Calculated properties

Within TASK, the Ti$_{\mathrm{W}}$ defect (14-fold site) in wolfram (W) (space group Pm$\bar{3}$n) (3.12% Ti substitution) is found to have an electronic density of states near the Fermi level (within about 0.4 eV) of 0.380 states/eV per atom.